{"compound": "Fe3PtN", "space_group": "Pm-3m", "method": "DFT (PBEsol)", "frequency of the lowest Γ-point optical mode (negative values denote imaginary frequencies) [cm⁻¹]": 143.5}
{"compound": "zinc-blende aluminium arsenide", "space_group": "F-43m", "system": "-1.5% equibiaxial strain in (001)", "method": "DFT (PBEsol)", "calculated E_g^dir [eV]": 1.957, "experimental value": "unstrained AlAs (F-43m): smallest direct gap 3.0 eV (300 K)"}
{"compound": "Nb2HfC2", "space_group": "Immm", "method": "SOGGA", "N(E) within ~0.2 eV of E_F [states/eV per atom]": 0.302}
{"compound": "ZnNiRuY2", "space_group": "Imm2", "method": "hybrid DFT (HSE06)", "N(E) within ~0.2 eV of E_F [states/eV per atom]": 0.459}
{"compound": "Y3GdO4F4", "space_group": "Cm", "method": "SevenNet-0 (machine-learned potential)", "polycrystalline shear wave velocity [km s⁻¹]": 3.169, "Debye temperature (elastic) [K]": 440.4}
{"compound": "AgTi6Ge", "space_group": "P-6m2", "method": "PET-OMat-S (machine-learned potential)", "heat of formation [eV/atom]": -0.2}
{"compound": "W3MoS8", "space_group": "P-6m2", "method": "GFN1-xTB (tight binding)", "remark": "doubtful: it relaxed to a cell whose proportions differ from the given one's by over 8%", "mean atomic volume [Å³ per atom]": 17}
{"compound": "HfPbK2Te4", "space_group": "P2/m", "method": "hybrid DFT (HSE06)", "frequency of the lowest Γ-point optical mode (negative values denote imaginary frequencies) [cm⁻¹]": 37.00}
{"compound": "MgBeZn2Te4", "space_group": "R3m", "system": "-0.8% biaxial strain in the (10-10) plane", "method": "DFT (PBEsol)", "mean atomic volume [Å³ per atom]": 27}
{"compound": "Au2AsPO8", "space_group": "C2", "method": "r2SCAN+D3(BJ)", "frequency of the lowest Γ-point optical mode (negative values denote imaginary frequencies) [cm⁻¹]": 90.59, "average high-frequency dielectric constant": 4.020, "static refractive index n(0) averaged over directions": 2.005}
{"compound": "InAlSe2", "space_group": "C2/c", "method": "PET-OMat-S (machine-learned potential)", "frequency of the lowest Γ-point optical mode (negative values denote imaginary frequencies) [cm⁻¹]": 31.23}
{"compound": "NbPt", "space_group": "P4/mmm", "method": "HISS", "frequency of the lowest Γ-point optical mode (negative values denote imaginary frequencies) [cm⁻¹]": 149.2}
{"compound": "Ga4Pt2ZrHf", "space_group": "Amm2", "system": "at 8 gigapascals", "method": "DFT (PBEsol)", "frequency of the lowest Γ-point optical mode (negative values denote imaginary frequencies) [cm⁻¹]": 83.52}
{"compound": "CdGa4As4S", "space_group": "R3m", "method": "DFT (r2SCAN)", "frequency of the lowest Γ-point optical mode (negative values denote imaginary frequencies) [cm⁻¹]": 38.59, "average lattice thermal conductivity at room temperature [W/(m K)]": 16.06, "lattice thermal conductivity κ_⊥ (normal to c) at room temperature [W/(m K)]": 19.53, "isotropic average of the lattice thermal conductivity tensor at room temperature in the absence of isotopic disorder [W/(m K)]": 16.45}
{"compound": "AlInAsSb", "space_group": "Pmm2", "system": "-1.2% equibiaxial strain in (100)", "method": "hybrid DFT (HSE06)", "calculated E_g^dir [eV]": 0.998}
{"compound": "Sn5GeSi3C3", "space_group": "Cm", "system": "+2% equibiaxial strain in (010)", "method": "CHGNet 0.3.0 (machine-learned potential)", "remark": "without LO-TO splitting", "highest optical phonon frequency at Γ [cm⁻¹]": 526}
{"compound": "In2Pd2Sc", "space_group": "P-3m1", "method": "DFT (PBEsol)", "resistivity–mean free path product in the basal plane [10⁻¹⁶ Ω m²]": 21.92, "ρ_0λ along c [10⁻¹⁶ Ω m²]": 11.08, "isotropic Poisson ratio (VRH)": 0.319, "longitudinal wave velocity of the polycrystalline aggregate [km s⁻¹]": 4.536, "polycrystalline shear wave velocity [km s⁻¹]": 2.338, "Debye temperature (elastic) [K]": 289.6}
{"compound": "SnZnCu2S2Se2", "space_group": "C2", "method": "SevenNet-l3i5 (machine-learned potential)", "heat of formation [eV/atom]": -0.4}
{"compound": "AlBa2AsO6", "space_group": "Fm-3m", "method": "DFT (PBEsol)", "frequency of the lowest Γ-point optical mode (negative values denote imaginary frequencies) [cm⁻¹]": 149.8, "birefringence (n_e − n_o)": 0.000}
{"compound": "AlIn4As3Sb2", "space_group": "R3m", "method": "DFT (r2SCAN)", "frequency of the lowest Γ-point optical mode (negative values denote imaginary frequencies) [cm⁻¹]": 28.88}
{"compound": "AlGa5P4As2", "space_group": "P3m1", "system": "-1% axial strain in the [11-20] direction", "method": "r2SCAN+D3(BJ)", "calculated E_g^dir [eV]": 1.307}
{"compound": "MgTiF6", "space_group": "C2/m", "method": "mBEEF", "remark": "doubtful", "CBM effective mass [mₑ]": 6.65}
{"compound": "CaRbCsCl4", "space_group": "I4mm", "method": "r2SCANh+SOC", "calculated bandgap [eV]": 6.3}
{"compound": "Cu2Tl2STe3", "space_group": "C2", "method": "MACE-MPA-0 (machine-learned potential)", "mean atomic volume [Å³ per atom]": 30}